DFT results

We ran transition-state theory on rev-vdW-DF2//r2SCAN+rVV10 on the reaction O-[C8H11O2Si]* + HfCl4 → O-HfCl3* + [C8H11O2Si]Cl at a full inhibitor layer of trimethoxy(phenyl)silane (bound by SiPh(OMe)3 + H* → SiC8H11O2* + CH4O; 2.1 per nm²), less one molecule per cell, on amorphous SiO2 surface bearing 4.1 OH groups per nm² (1.45 nm² cell, gas at 10 Pa) (remark: not checked against measurements; one patch of a glass that a learned potential made; the reference layer relaxed to a lower form; the slab has a lower form; with estimated vibrations) and found that its log10 of the net rate per site in s⁻¹, ignoring competing reactions (150 °C) is -13.8, its log10 of the net rate per site in s⁻¹, ignoring competing reactions (250 °C) is -11.0 and its log10 of the net rate per site in s⁻¹, ignoring competing reactions (350 °C) is -9.3.
We ran optB88-vdW//r2SCAN+rVV10 on the reaction HfCp2Me2 → Hf(C5H5)2Me* + Me* (HfCp2Me2 = bis(cyclopentadienyl)dimethylhafnium) at a full inhibitor layer of ethanol (bound by EtOH → C2H5O* + ½ H2; 6.7 per nm²) on W(110) (clean surface) (1.48 nm² cell) (remark: not checked against measurements; its electronic state is in doubt; the inhibitors move aside, over an unknown barrier) and found that its transition-state energy (relative to the separated reactants) is 2.98 eV, its activation barrier (from the adsorbed state) is 3.75 eV and its shift of the transition-state energy by the inhibitor (inhibited less uninhibited surface, each at its best site) is 4.53 eV.
We ran HSE06 on r2SCAN geometries on a Zn atom (neighbours O at 1.93, 1.93 and 2.08 Å; nearest metal Ga at 2.81 Å; 2.14 Å from the defect) at an O vacancy holding one H (charge 0; as H on metal; the missing O was bonded to 2 Ga and 1 Zn; nearest metals Ga at 1.6 Å, Zn at 2.1 Å, Ga at 2.3 Å, Ga at 3.1 Å and Zn at 3.1 Å) in amorphous indium gallium zinc oxide with an atomic ratio of In:Ga:Zn = 1:2:1 (remark: a learned potential made the glass; this form is never the stable one in HSE06) and found that its net s spin on the atom (in its PAW sphere) is 0.052 electrons, its net p spin on the atom (in its PAW sphere) is 0.053 electrons and its net d spin on the atom (in its PAW sphere) is 0.010 electrons.
When the reaction Si-F + NH3 → Si-NH2 + HF of one molecule with one Si-F bond in fluorinated silicate glass (SiOF) containing 7 at.% F (Si36F8O68 cell) (at one 1.58 Å bond picked as typical, with the attacked Si bonded to F at 1.58, O at 1.60, O at 1.62 and O at 1.62 Å, and the leaving F to 1 Si) is calculated with r2SCAN+rVV10 (remark: not checked against measurements; the glass is a bond-switching model), the energy of the molecule beside the bond before it reacts (relative to the free gas and the empty glass) is -0.44 eV.
When the gas-phase reaction Si(NH2)(OMe)3 → Si(OMe)3 + NH2 is calculated with ωB97M(2)//PBE0-D3(BJ) (remark: not checked against measurements), the bond dissociation enthalpy at 298 K is 486.8 kJ/mol.
When N_O in a-Ga2O3 (at an O site originally bonded to Ga at 1.79 Å, Ga at 1.86 Å, Ga at 1.98 Å, Fermi level at the conduction band minimum, against ½N2 and ½O2) is calculated with HSE06 (relaxed in HSE06) (remark: a learned potential made the glass; not checked against measurements, and a related check on crystals missed; one site in one model), the formation energy (charge +1) is 6.99 eV, the formation energy (charge 0) is 4.71 eV and the formation energy (charge -1) is 3.33 eV.
We ran DD-PBE0 on r2SCAN geometries on an extra Zn atom in amorphous SiO2 (charge 0, mean over cells' lowest sites) (remark: not checked against measurements; a learned potential made the glass) and found that its solution energy (against a free Zn atom) is 0.10 eV.
We ran PBE0-D3(BJ)/SMD//B3LYP-D4 with no outer waters on the aqueous conversion of [Ru(NH3)(OH)4(H2O)] (octahedral, triplet) to [Ru(NH3)(OH)4] (trigonal bipyramidal, singlet) (balanced by liquid water) (remark: not checked against measurements) and found that its standard Gibbs energy change at 25 °C is -4.9 kJ/mol.
When adsorbed HN(CH3)2 on Si–Ti-terminated C54-TiSi2(131) (lattice constants ordered a < b < c) is calculated with r2SCAN+rVV10//rev-vdW-DF2 (remark: the same calculation in rev-vdW-DF2 missed its lab check on binding energies), the harmonic free energy of adsorption at 10 Pa (200 °C) is -0.53 eV, the harmonic free energy of adsorption at 10 Pa (300 °C) is -0.29 eV and the harmonic free energy of adsorption at 10 Pa (400 °C) is -0.04 eV.
We ran LAK ΔSCF on r2SCAN geometries on a metal with a share of the trapped electrons at interstitial H (charge -1; with two electrons trapped on metals) in a-InGaZnO4 (cooling rate 3 K/ps) (remark: not checked against measurements; a learned potential made the glass; without the cell's charged background, about 0.2 eV higher per unit of positive charge; some sites may ionize in a larger cell; most sites include a lasting rearrangement of the glass; most sites are probably less stable than at charge +1) and found that its core-level Ga 2p binding-energy shift (relative to its element's mean in the defect-free film, mean over 10 sites where that is Ga) is -0.48 eV, its core-level Ga 2p binding-energy shift (relative to its element's mean in the defect-free film, lowest of 10 sites where that is Ga) is -1.20 eV, its core-level Ga 2p binding-energy shift (relative to its element's mean in the defect-free film, highest of 10 sites where that is Ga) is -0.12 eV, its core-level Zn 2p binding-energy shift (relative to its element's mean in the defect-free film, mean over 5 sites where that is Zn) is -0.06 eV, its core-level Zn 2p binding-energy shift (relative to its element's mean in the defect-free film, lowest of 5 sites where that is Zn) is -0.25 eV and its core-level Zn 2p binding-energy shift (relative to its element's mean in the defect-free film, highest of 5 sites where that is Zn) is 0.06 eV.
We ran ωB97M-V/SMD//B3LYP-D4 on the Si–Si bond-breaking reaction in H2O solution between the F⁻ anion and an edge SiH(OH)-Si unit of the H-saturated Si10 cage representing a silicon (100) facet (3 further explicit waters, etchant at 1 mol/L, associative path) (remark: this method missed its lab check) and found that its gas-phase electronic part of the Gibbs energy barrier at 25 °C is -109.4 kJ/mol, its continuum solvation part of the Gibbs energy barrier at 25 °C is 80.5 kJ/mol, its zero-point part of the Gibbs energy barrier at 25 °C is 11.8 kJ/mol, its thermal enthalpy part of the Gibbs energy barrier at 25 °C is -3.2 kJ/mol and its entropic (-TΔS) part of the Gibbs energy barrier at 25 °C is 64.9 kJ/mol.
We ran HSE06 on r2SCAN+rVV10 geometries on Sc-substituted GaN in the layered hexagonal phase, kept flat, with Sc at 16.7% cation-site occupancy (stress-free, one quasi-random Ga40Sc8N48 cell) (remark: not checked against measurements) and found that its highest filled level relative to the wurtzite phase's (aligned at the anions) is 0.76 eV and its lowest empty level relative to the wurtzite phase's (aligned at the anions) is -0.04 eV.
When cyclo[CH(SiI2)CHCHCHCH] adsorbed on Ni-terminated δ-Ni2Si(100) (axes b < a < c) is calculated with RPBE//rev-vdW-DF2 (remark: the same calculation in rev-vdW-DF2 missed its lab check), the formation energy (against HI(g), SiH4(g), CH4(g) and H2(g)) is 3.63 eV.
We ran DLPNO-CCSD(T)/CBS//B3LYP-D4 plus ωB97M-V/SMD solvation on the OH⁻-induced splitting of the Si–N bond of the water-solvated silicon nitride cluster SiF3-NH2 (3 further explicit waters, etchant at 1 mol/L, associative path) (remark: this method missed its lab check) and found that its Gibbs energy of the reactant complex relative to the separated reactants (25 °C) is 36.0 kJ/mol, its Gibbs energy of the first transition state relative to the separated reactants (Si-O forms, 25 °C) is 43.1 kJ/mol, its Gibbs energy of the first intermediate relative to the separated reactants (adduct, 25 °C) is 19.6 kJ/mol, its Gibbs energy of the second intermediate relative to the separated reactants (adduct, 25 °C) is -63.8 kJ/mol, its Gibbs energy of the third transition state relative to the separated reactants (H transfer, 25 °C) is -23.3 kJ/mol and its Gibbs energy of the third intermediate relative to the separated reactants (adduct, 25 °C) is -39.8 kJ/mol.
When gaseous InHCl (name: chlorohydridoindium) is calculated with binary-encounter-Bethe (BEB) theory on Hartree-Fock orbitals with an ωB97M-V threshold (remark: not checked against measurements), the total electron-impact ionization cross section at 10 eV is 0.218 Å², the total electron-impact ionization cross section at 12 eV is 0.526 Å², the total electron-impact ionization cross section at 15 eV is 1.76 Å², the total electron-impact ionization cross section at 20 eV is 3.69 Å², the total electron-impact ionization cross section at 30 eV is 5.86 Å² and the total electron-impact ionization cross section at 50 eV is 7.59 Å².
We ran ωB97M-V//ωB97X-D3(BJ) on gaseous Se(OtBu) (name: (tert-butoxo)selenium) (remark: not checked against measurements) and found that its adiabatic ionization energy is 8.22 eV.
We ran ωB97M(2)//PBE0-D3(BJ) on the gas-phase reaction TeH(iBu) → Te + isobutane (remark: not checked against measurements; the products need a change of spin) and found that its activation enthalpy at 298 K (one step) is 160.3 kJ/mol.
When an O atom (neighbours Ga at 1.85 Å (which has 4 O), In at 2.15 Å (6 O), In at 2.18 Å (6 O); 3.21 Å from the defect) at an O vacancy (charge 0; the missing O was bonded to 2 In and 1 Ga; nearest metals Ga at 1.6 Å, In at 1.9 Å, In at 2.6 Å, In at 3.5 Å and In at 3.7 Å) in amorphous In-Ga-Zn oxide (In:Ga:Zn = 3:1:1) is calculated with r2SCAN (remark: not checked against measurements; a learned potential made the glass; it may ionize in a larger cell; with the core hole its sign may differ), the initial-state O 1s binding-energy shift (relative to its element's mean in the defect-free film) is 0.56 eV and the initial-state O 1s binding-energy shift (relative to the same atom without the defect) is -0.30 eV.
We ran r2SCAN + Landauer transport on (110)-twinned MnP-type NiSi with Ni replaced by Zn at the twin boundary (2.94 solute atoms per nm²) (remark: this method missed its lab check on pure metals' clean boundaries; the solute changed the boundary's structure; may not be converged) and found that its specific resistance added to the clean boundary's is -0.010 fΩ m², its specific resistance is 1.16 fΩ m², its mean electron reflection probability is 41.3 % and its Landauer conductance per area is 0.3549 ×10¹⁵ S/m².
When the reaction Hf(NMe2)4 → HfC8H24N4(H)* (in which the surface's O-H bond parts, with what it took from the surface in brackets; Hf(NMe2)4 = tetrakis(dimethylamido)hafnium) at a full inhibitor layer of trimethoxy(propyl)silane (bound by Si(nPr)(OMe)3 + H* → SiC5H13O2* + CH4O; 2.5 per nm²) on amorphous HfO2 surface bearing 6.7 OH groups per nm² (1.19 nm² cell) is calculated with ωB97M-V//r2SCAN+rVV10 (remark: not checked against measurements; one patch of a glass that a learned potential made), the reaction energy (from the separated reactants to the adsorbed products) is -0.33 eV.
When an O atom (bonded to 3 In; 3.33 Å from the defect) at an O vacancy holding one H (charge +1; as H on metal; the missing O was bonded to 3 In; nearest metals In at 1.8 Å, In at 2.2 Å, In at 2.3 Å, In at 3.2 Å and In at 3.6 Å) in amorphous indium gallium zinc oxide with an atomic ratio of In:Ga:Zn = 10:1:1 is calculated with HSE06 on r2SCAN geometries (remark: such values missed their lab check; a learned potential made the glass), the quadrupole coupling C_Q of ¹⁷O is 4.98 MHz.
We ran HSE06 on r2SCAN geometries on an O atom (bonded to 4 In; 3.60 Å from the defect) at interstitial H (charge +1; as a hydroxyl; nearest metals In at 2.5 Å, In at 2.5 Å, In at 2.7 Å, In at 2.8 Å and In at 2.9 Å) in In2O3 in the amorphous phase (remark: such values missed their lab check; a learned potential made the glass) and found that its quadrupole coupling C_Q of ¹⁷O is 2.14 MHz.
We ran r2SCAN+rVV10 on the ligand transfer F* + Al(CH3)3 → CH3* + AlF(CH3)2, which hands CH3 to a top Hf atom (originally bonded to 6 F) on HfF4(100) (1.52 nm² cell) and found that its length of the new C-Hf bond in the product is 2.16 Å.
When ZnO (space group P63mc) doped with 1.2×10²¹ cm⁻³ Sc (2.78% of the Zn sublattice) (periodic array of neutral dopants, at the undoped r2SCAN lattice, no spin-orbit coupling) is calculated with LAK on r2SCAN geometries (remark: not checked against measurements), the Fermi level above the conduction band edge is 1.152 eV.
When an N atom (bonded to 2 C and Hf; one of 2 alike) of intact adsorbed Hf(NMe2)4 on bare monoclinic ZrO2(-111) (coverage 0.75 per nm²) is calculated with r2SCAN ΔSCF on r2SCAN+rVV10 geometries (remark: not checked against measurements), the core-level N 1s binding-energy shift (relative to N bonded to 2 C and Hf in gaseous Hf(NMe2)4) is -0.71 eV, the initial-state part of the N 1s shift (relative to N bonded to 2 C and Hf in gaseous Hf(NMe2)4) is 0.25 eV and the final-state (screening) part of the N 1s shift (relative to N bonded to 2 C and Hf in gaseous Hf(NMe2)4) is -0.96 eV.
When an O atom (neighbours Ga at 1.83 Å (which has 4 O), Ga at 2.02 Å (4 O), Zn at 2.12 Å (4 O), In at 2.14 Å (5 O); 1.69 Å from the defect) at an O vacancy (charge +2; the missing O was bonded to 1 In, 1 Ga and 2 Zn; nearest metals Ga at 1.9 Å, In at 2.4 Å, Zn at 2.4 Å, Zn at 2.9 Å and Zn at 3.0 Å) in amorphous indium gallium zinc oxide with an atomic ratio of In:Ga:Zn = 3:1:2 is calculated with LAK with a full core hole on r2SCAN geometries (remark: such values missed their lab check; a learned potential made the glass; includes a lasting rearrangement of the glass), the shift of the onset of the O K-edge absorption (relative to the same atom without the defect) is 0.50 eV and the shift of the centroid of the O K-edge absorption (relative to the same atom without the defect) is 0.35 eV.
When osmium at the silicon position (Os_Si) in beta-silicon nitride (P6_3/m) (net spin 1 μB at charge -1 and 0 μB at charge -2, in a metastable form at charge -1) is calculated with DD-r2SCAN (remark: one charge is never the lowest (negative U); the spin is unsure; from an extrapolated curve; such barriers missed their lab check, and real ones can be far lower), the classical capture barrier from the configuration-coordinate curves (hole capture at charge -2) is 1.22 eV.
When the aqueous-phase ligand substitution [Mn(H2O)6]²⁺ + C2H3O2⁻ → [Mn(C2H3O2)(H2O)4]⁺ + 2 H2O (ligand, in any protonation state: acetate) is calculated with LC-ωPBE-D3(BJ)/SMD//B3LYP-D4 with no outer waters (remark: the same calculation in ωB97M-V/SMD missed its lab check; the method's mean absolute error on like measurements is 8.8 log units), the log10 of the binding constant at 25 °C is 7.1.
When the coincidence interface of Cu(111) with Al-terminated α-Al2O3(0001) (matched at 13:4 surface cells, rotated by 13.9°, Al2O3 strained by -4.2% and -4.2%) is calculated with r2SCAN+rVV10 (remark: not checked against measurements; an idealized interface; the partner is strained, as a thick film wouldn't be), the work of cleaving inside the Cu, leaving its interfacial layer attached is 3.38 J/m².
We ran r2SCAN on C on As's site next to interstitial H in zinc-blende GaAs (F-43m) (charge 0, C3v symmetry, atom: the defect's C, with 1 H and 3 Ga as neighbours) and found that its single-atom (Einstein) wavenumber (stiffest axis, with all other atoms held) is 861 cm-1, its single-atom (Einstein) wavenumber (middle axis, with all other atoms held) is 586 cm-1 and its single-atom (Einstein) wavenumber (softest axis, with all other atoms held) is 586 cm-1.
We ran harmonic transition-state theory on r2SCAN+rVV10//rev-vdW-DF2 on the surface dissociation step Si3H8* + * → SiH3SiHSiH3* + H* on Co/Si-terminated CoSi(100) (remark: the same calculation in rev-vdW-DF2 missed its lab check on barriers; an adsorbate has partly split; it probably has a faster way to split; no saddle was found on the path; the slab's lower magnetic state isn't used) and found that its log10 of the forward rate constant in s⁻¹ (200 °C) is 10.8, its log10 of the forward rate constant in s⁻¹ (300 °C) is 11.4 and its log10 of the forward rate constant in s⁻¹ (400 °C) is 11.8.
When an ordered alloy with Y substituting for 1 of 2 Al atoms in aluminum nitride (P6_3mc) (wurtzite structure, neutral AlYN2 cell of symmetry P3m1, Y fills whole (0001) planes, in shear on (10-10) along [-12-10], other stresses relaxed) is calculated with PBEsol, the true shear stress (at 1.4% shear strain) is 0.73 GPa, the true shear stress (at 3.5% shear strain) is 1.78 GPa, the true shear stress (at 7% shear strain) is 3.32 GPa, the true shear stress (at 10.5% shear strain) is 4.45 GPa, the true shear stress (at 14% shear strain) is 5.09 GPa and the true shear stress (at 15.8% shear strain) is 5.18 GPa.